compound & symmetry & system & functional & remark & hole mass (harmonic mean over directions) [m_e] \\
\hline
LaGaTe3 & P3m1 & - & r²SCAN & doubtful & 0.582 \\
Ga2TeSe & Cm, No. 8 & - & GLLB-SC & - & 0.464 \\
hafnium tin oxide Hf2SnO6 & - & atomically thin sheet & PBE & doubtful & 3.670 \\
SnSiO4 & C2, No. 5 & - & r²SCAN & - & 2.137 \\